DFT results

α-quartz silicon(IV) oxide, Ir interstitial defect (Irᵢ), charge +1, spin 1, about C2 symmetry, nucleus: O with 2 Si at 1.66 to 1.67 Å and 1 Ir at 2.08 Å, 2.08 Å from the atom with the most spin, mean of 2 alike; PBEsol on HSE06 geometries; ¹⁷O Fermi contact term: -0.39 MHz; A_dip(¹⁷O) (A∥ = A_iso + 2A_dip): -1.06 MHz; ¹⁷O quadrupole coupling constant: 5.81 MHz; Voronoi spin population of the atom: 0.014 electrons